Calculated properties

- Hf₂InN (P6₃/mmc, No. 194), biaxially strained by +3% in the (11-20) plane, cell otherwise fixed: r2SCAN (remark: without LO-TO splitting) highest-frequency Γ mode without LO–TO splitting 503 cm⁻¹
- Ba3Mg2As4 (C2/m): PBEsol atomic volume 28.7 Å^3/atom
- Ge₂NiPtSi₂ (R-3m, No. 166): SevenNet-0 (machine-learned potential) Hill shear modulus 16.78 GPa, VRH Young's modulus 48.23 GPa, second-order elastic constant C11 136.3 GPa, second-order elastic constant C12 107.5 GPa, second-order elastic constant C13 128.4 GPa, second-order elastic constant C33 200.2 GPa
- AlCu (P6/mmm, No. 191), +1.2% [1-100] uniaxial strain: EAM (force field) wavenumber of the lowest-lying optical phonon at the Brillouin zone centre (negative if imaginary) 92.44 cm⁻¹
- CuGa₂LiS₂Se₂ (C2, No. 5), -2.4% biaxial strain parallel to (010): PET-OMat-S+D3(BJ) (machine-learned potential) atomic volume 20.0 Å^3/atom
- Cs3TeO4F (P-43m): r2SCAN static dielectric constant ε0 7.1
- Co₂GeZn₂ (P-3m1, No. 164), -1.6% [11-20] uniaxial strain: r2SCAN (remark: without LO-TO splitting) highest-frequency Γ mode without LO–TO splitting 303 cm⁻¹
- Ir₂RuW (Cmcm, No. 63): PET-MAD-S 1.6 (machine-learned potential) K0 281 GPa
- BaMnSi (P4/nmm, No. 129): rSCAN (remark: doubtful: it includes the strain energy of another functional's geometry) ΔEf -0.36 eV atom⁻¹
- ordered Sn₀.₅Ge₀.₅O (P4mm, No. 99): LDA atomic volume 14.8 Å^3/atom
- HfMo₃Nb₂ (Cmmm, No. 65), in the unit cell of TiNb₂Mo₃: r2SCAN+SOC density of electronic states g(E) within roughly 0.2 eV on either side of the Fermi level 0.915 states/eV per atom
- pyrite N₂Pt: optB86b-vdW (remark: doubtful: it includes the strain energy of another functional's geometry) ΔEf 0.25 eV atom⁻¹
- Cl₂Cs₃N₆Rb (P4, No. 75): r2SCAN+D3(BJ) (remark: doubtful) direction-averaged hole mass mh (harmonic mean) 2.739 mₑ
- Al4GaPAs4 (R3m): PBEsol (remark: without LO-TO splitting) highest-frequency Γ mode without LO–TO splitting 404 cm⁻¹
- AuBrClINa₄ (P2/m, No. 10), +1.6% [001] uniaxial strain: LDA calculated bandgap energy 2.29 eV
- AsCa₃InO₃ (P6₃/mmc, No. 194): r2SCAN direction-averaged hole mass mh (harmonic mean) 0.549 mₑ